Computed values

Crystal & Symmetry & Method & Formation enthalpy [eV/atom] \\
\hline
In3GaN3Sb & Amm2 & HSE & 0.2 \\
Mg4S2SeTe & I-42m & GGA-PBEsol & -1.2 \\